Simulation summary

1. RhPt₃In intermetallic (Cmcm): r²SCAN plasma frequency 3.40 eV, rms Fermi velocity 3.11 ×10⁵ m/s, resistivity times mean free path 15.3 ×10⁻¹⁶ Ω m², lowest plasma frequency 1.84 eV, highest plasma frequency 4.09 eV, resistivity times mean free path along best axis 10.8 ×10⁻¹⁶ Ω m²
2. CaRh₄As₂ (calcium rhodium arsenide) (P4₂/mnm): r²SCAN plasma frequency 4.06 eV, rms Fermi velocity 4.54 ×10⁵ m/s, resistivity times mean free path 14.1 ×10⁻¹⁶ Ω m², lowest plasma frequency 3.00 eV, highest plasma frequency 5.62 eV, resistivity times mean free path along best axis 7.41 ×10⁻¹⁶ Ω m²
3. Y₄SnN₃ (yttrium tin nitride) (P6₃/mmc): r²SCAN plasma frequency 3.32 eV, rms Fermi velocity 6.90 ×10⁵ m/s, resistivity times mean free path 31.4 ×10⁻¹⁶ Ω m², lowest plasma frequency 1.48 eV, highest plasma frequency 3.93 eV, resistivity times mean free path along best axis 22.8 ×10⁻¹⁶ Ω m²
4. Ca₃Cu₄Ga₄ intermetallic (I4̄3m): r²SCAN plasma frequency 3.92 eV, rms Fermi velocity 4.84 ×10⁵ m/s, resistivity times mean free path 16.9 ×10⁻¹⁶ Ω m²
5. LiSc₃Pa₃S₈ (lithium scandium protactinium sulfide) (R3̄m): r²SCAN plasma frequency 2.91 eV, rms Fermi velocity 5.14 ×10⁵ m/s, resistivity times mean free path 32.1 ×10⁻¹⁶ Ω m², lowest plasma frequency 2.67 eV, highest plasma frequency 3.03 eV, resistivity times mean free path along best axis 30.6 ×10⁻¹⁶ Ω m²
6. Au₂PdIn intermetallic (F4̄3m): r²SCAN plasma frequency 8.37 eV, rms Fermi velocity 12.2 ×10⁵ m/s, resistivity times mean free path 8.59 ×10⁻¹⁶ Ω m²
7. Y₆Ge₂PTe₃ (C2/m): r²SCAN+rVV10 plasma frequency 2.95 eV, rms Fermi velocity 6.61 ×10⁵ m/s, resistivity times mean free path 38.1 ×10⁻¹⁶ Ω m², lowest plasma frequency 2.56 eV, highest plasma frequency 3.19 eV, resistivity times mean free path along best axis 32.6 ×10⁻¹⁶ Ω m²
8. MnRh₄Zn₂Sn intermetallic (P4/mmm): r²SCAN plasma frequency 3.83 eV, rms Fermi velocity 4.28 ×10⁵ m/s, resistivity times mean free path 15.6 ×10⁻¹⁶ Ω m², lowest plasma frequency 3.77 eV, highest plasma frequency 3.87 eV, resistivity times mean free path along best axis 15.6 ×10⁻¹⁶ Ω m²
9. TiTaF (titanium tantalum fluoride) (Cm): r²SCAN+rVV10 plasma frequency 3.61 eV, rms Fermi velocity 3.08 ×10⁵ m/s, resistivity times mean free path 12.6 ×10⁻¹⁶ Ω m², lowest plasma frequency 0.15 eV, highest plasma frequency 5.41 eV, resistivity times mean free path along best axis 5.62 ×10⁻¹⁶ Ω m²
10. Ba2Mg5Zn5 (Pmmm): r²SCAN plasma frequency 4.45 eV, rms Fermi velocity 5.87 ×10⁵ m/s, resistivity times mean free path 15.8 ×10⁻¹⁶ Ω m², lowest plasma frequency 3.65 eV, highest plasma frequency 5.70 eV, resistivity times mean free path along best axis 10.7 ×10⁻¹⁶ Ω m²
11. YTi₂Pd₈ intermetallic (C2/m): r²SCAN plasma frequency 2.66 eV, rms Fermi velocity 2.84 ×10⁵ m/s, resistivity times mean free path 21.5 ×10⁻¹⁶ Ω m², lowest plasma frequency 2.25 eV, highest plasma frequency 2.89 eV, resistivity times mean free path along best axis 18.4 ×10⁻¹⁶ Ω m²
12. PaTc₂Ga intermetallic (P4/mmm): r²SCAN plasma frequency 5.87 eV, rms Fermi velocity 4.84 ×10⁵ m/s, resistivity times mean free path 7.45 ×10⁻¹⁶ Ω m², lowest plasma frequency 5.60 eV, highest plasma frequency 6.37 eV, resistivity times mean free path along best axis 7.20 ×10⁻¹⁶ Ω m²